Simulation summary

Ag3In3Bi2 in Pm, +2% biaxial strain in the (001) plane | r2SCAN | lattice constant a: 5.783 Å | lattice constant b: 4.644 Å | lattice constant c: 7.445 Å | density: 9.137 g/cm³ | mean distance to the nearest neighbour: 2.910 Å | shortest distance from Ag to its first shell of neighbours: 2.845 Å
Ga2In4As3Sb3 in C2, +2.4% uniaxial strain along [001] | PET-OMAD-S+D3(BJ) (machine-learned potential) | volume: 28 Å³/atom